Calculated properties

tetragonal SnIn3 (I4/mmm, tetragonal) by DFT-r2SCAN -> bulk modulus 44 GPa
Pb4SSe2Te (Pmmm) by DFT (LDA) -> bulk modulus 58 GPa
monoclinic ScGa2N3 (Cm, monoclinic) by DFT-PBE -> bulk modulus 154 GPa
cubic PbZrBa2O6 (Fm-3m, cubic) by DFT-PBE -> bulk modulus 129 GPa
In3GaScAlN6 (Cm) by PET-OMAD-S (machine-learned potential) -> bulk modulus 149 GPa
orthorhombic MnCdS2 (Pmn2_1, orthorhombic) by DFT-PBE -> bulk modulus 56 GPa
cubic AlLiK2F6 by SevenNet-0 (machine-learned potential) -> bulk modulus 50 GPa
trigonal Ga3AlSr4Si4H4 (P3m1, trigonal) by PET-OMat-S (machine-learned potential) -> bulk modulus 51 GPa
tetragonal InSc4N5 (I4/mmm, tetragonal) by PET-OMAD-S (machine-learned potential) -> bulk modulus 195 GPa
monoclinic TiSiO4 (C2, monoclinic) by r²SCAN+SOC -> bulk modulus 14 GPa
rhombohedral CeBaO2F2 (R3m, rhombohedral) by DFT-PBE -> bulk modulus 91 GPa
monoclinic Ga4Al2Se3S3 (Cm, monoclinic) by PET-OMat-S+D3(BJ) (machine-learned potential) -> bulk modulus 32 GPa